DFT results

orthorhombic Na<sub>2</sub>NiS<sub>2</sub> (space group Ibam) by r²SCAN => density 2.83 g/cm³, energy above competing phases 38 meV/atom, cohesive energy 3.47 eV/atom
CaPt2Ge (space group P63/mmc) by r2SCAN+rVV10 => formation energy -0.76 eV per atom
Rb2ScAlF8 (space group I4/mmm) by r2SCAN+rVV10 => magnetic moment 0.00 μB per atom
rhombohedral CsK<sub>2</sub>Au<sub>3</sub>Bi<sub>2</sub> (space group R-3m) by r2SCAN+rVV10 => bulk modulus 23 GPa
hexagonal K<sub>2</sub>LaAuTe<sub>3</sub> (space group P6<sub>3</sub>/mmc) by PBE => density 5.14 g/cm³, energy above competing phases 0 meV/atom, cohesive energy 3.47 eV/atom, states at Fermi level 0.016 per eV per atom
rhombohedral TlBa<sub>2</sub>NbO<sub>6</sub> (space group R-3) by HSE06 (remark: without LO-TO splitting) => highest zone-center phonon 792 cm⁻¹
rhombohedral KRuO<sub>3</sub> (space group R-3) by r²SCAN => largest atomic moment 0.52 μB, magnetisation 0.16 T
cubic KBaCoF<sub>6</sub> (space group F-43m) by r2SCAN+U => magnetic moment 0.00 μB per atom
cubic RbLiWO<sub>4</sub> (space group F-43m) by r2SCANh => formation energy -2.35 eV per atom
thulium palladium silicide (TmPd2Si) (space group Pnma) by r²SCAN => volume 17.0 Å³ per atom
rhombohedral La<sub>2</sub>CuRhO<sub>6</sub> (space group R-3), double counting: following, kelvin: 600 by PBEsol+DMFT at 600 K, paramagnetic => paramagnet's gap by DMFT 0.0 eV, paramagnet's largest lasting local moment along one axis by DMFT 0.8 μB, largest instantaneous local moment along one axis by DMFT 1.43 μB
half-Heusler TiPtGe (space group F-43m) by PBEsol, at 300 K with vibrations => volume at 300 K with vibrations by PBEsol 17.42 Å³ per atom